| compound | symmetry | method | total magnetic moment per atom [μ_B/atom] |
|---|---|---|---|
| ordered TaReS₀.₅Te₃.₅ | P3m1, No. 156 | LDA | 0.00 |